CsAs₄O₆F in P1, ion: Cs, by: vacancy / the learned potential PET-MAD (on structures that it relaxed and DFT didn't) / activation energy for Cs vacancy hopping (machine-learned force field): 0.44 eV